DFT results

With binary-encounter-Bethe (BEB) theory on Hartree-Fock orbitals with an ωB97M-V threshold, we obtain for gaseous AlMe(NiPr2) (name: (diisopropylamido)(methyl)aluminium) (remark: not checked against measurements) a total electron-impact ionization cross section at 50 eV of 23.1 Å², a total electron-impact ionization cross section at 70 eV of 24.2 Å², a total electron-impact ionization cross section at 100 eV of 23.4 Å², a total electron-impact ionization cross section at 200 eV of 18.3 Å², a total electron-impact ionization cross section at 500 eV of 10.6 Å² and a total electron-impact ionization cross section at 1000 eV of 6.41 Å².
With binary-encounter-Bethe (BEB) theory on Hartree-Fock orbitals with an ωB97M-V threshold, we obtain for gaseous Hf(SH)2 (name: bis(sulfanyl)hafnium) (remark: not checked against measurements; Hartree-Fock's electronic state may differ from DFT's) a total electron-impact ionization cross section at 50 eV of 13.1 Å², a total electron-impact ionization cross section at 70 eV of 13.1 Å², a total electron-impact ionization cross section at 100 eV of 12.1 Å², a total electron-impact ionization cross section at 200 eV of 9.02 Å², a total electron-impact ionization cross section at 500 eV of 5.06 Å² and a total electron-impact ionization cross section at 1000 eV of 3.01 Å².
Calculations on gaseous ZrCpBr (name: bromo(cyclopentadienyl)zirconium) with binary-encounter-Bethe (BEB) theory on Hartree-Fock orbitals with an ωB97M-V threshold (remark: not checked against measurements; Hartree-Fock's electronic state may differ from DFT's) yield a total electron-impact ionization cross section at 50 eV of 19.2 Å², a total electron-impact ionization cross section at 70 eV of 19.8 Å², a total electron-impact ionization cross section at 100 eV of 18.8 Å², a total electron-impact ionization cross section at 200 eV of 14.5 Å², a total electron-impact ionization cross section at 500 eV of 8.36 Å² and a total electron-impact ionization cross section at 1000 eV of 5.03 Å².
Calculations on gaseous InH(NMe2) (name: (dimethylamido)hydridoindium) with binary-encounter-Bethe (BEB) theory on Hartree-Fock orbitals with an ωB97M-V threshold (remark: not checked against measurements) yield a total electron-impact ionization cross section at 50 eV of 11.8 Å², a total electron-impact ionization cross section at 70 eV of 12.5 Å², a total electron-impact ionization cross section at 100 eV of 12.2 Å², a total electron-impact ionization cross section at 200 eV of 9.80 Å², a total electron-impact ionization cross section at 500 eV of 5.89 Å² and a total electron-impact ionization cross section at 1000 eV of 3.62 Å².
Calculations on gaseous MoCl3(PMe3) (name: trichloro(trimethylphosphine)molybdenum) with binary-encounter-Bethe (BEB) theory on Hartree-Fock orbitals with an ωB97M-V threshold (remark: not checked against measurements; Hartree-Fock's electronic state may differ from DFT's; a ground state's spin is unsure) yield a total electron-impact ionization cross section at 50 eV of 24.1 Å², a total electron-impact ionization cross section at 70 eV of 25.4 Å², a total electron-impact ionization cross section at 100 eV of 24.5 Å², a total electron-impact ionization cross section at 200 eV of 19.2 Å², a total electron-impact ionization cross section at 500 eV of 11.1 Å² and a total electron-impact ionization cross section at 1000 eV of 6.71 Å².
Calculations on gaseous In(NHMe) (name: (methylamido)indium) with binary-encounter-Bethe (BEB) theory on Hartree-Fock orbitals with an ωB97M-V threshold (remark: not checked against measurements) yield a total electron-impact ionization cross section at 50 eV of 9.66 Å², a total electron-impact ionization cross section at 70 eV of 10.1 Å², a total electron-impact ionization cross section at 100 eV of 9.75 Å², a total electron-impact ionization cross section at 200 eV of 7.83 Å², a total electron-impact ionization cross section at 500 eV of 4.72 Å² and a total electron-impact ionization cross section at 1000 eV of 2.91 Å².
With binary-encounter-Bethe (BEB) theory on Hartree-Fock orbitals with an ωB97M-V threshold, we obtain for gaseous Cu(NH3) (name: amminecopper) (remark: not checked against measurements; Hartree-Fock's electronic state may differ from DFT's) a total electron-impact ionization cross section at 50 eV of 6.69 Å², a total electron-impact ionization cross section at 70 eV of 6.94 Å², a total electron-impact ionization cross section at 100 eV of 6.83 Å², a total electron-impact ionization cross section at 200 eV of 5.87 Å², a total electron-impact ionization cross section at 500 eV of 3.91 Å² and a total electron-impact ionization cross section at 1000 eV of 2.55 Å².
With binary-encounter-Bethe (BEB) theory on Hartree-Fock orbitals with an ωB97M-V threshold, we obtain for gaseous LaBr2 (name: lanthanum dibromide) (remark: not checked against measurements; Hartree-Fock's electronic state may differ from DFT's) a total electron-impact ionization cross section at 50 eV of 14.5 Å², a total electron-impact ionization cross section at 70 eV of 14.3 Å², a total electron-impact ionization cross section at 100 eV of 13.1 Å², a total electron-impact ionization cross section at 200 eV of 9.66 Å², a total electron-impact ionization cross section at 500 eV of 5.36 Å² and a total electron-impact ionization cross section at 1000 eV of 3.17 Å².